Computed values

Pd6NiIn5 [Immm] | DFT-PBEsol | elastic Debye temperature 209.4 K
ScCuSSe [C2/m], (100) surface, 6.2 Å film | HISS (remark: doubtful: it includes the strain energy of another functional's geometry) | surface energy 0.33 J/m2